Calculated properties

Formula, Symmetry, Theory, net magnetization [μ_B/atom]
SrLaTa2O3N3, Pmc2_1, DFT-HSE06, 0.00
Cs5SnP3, P2_1/c, r²SCAN+rVV10, 0.00
VOF (vanadium(III) oxyfluoride), P2_1/m, r²SCAN+U+rVV10, 0.67
VOF4, P21/m, DFT-r2SCAN, 0.00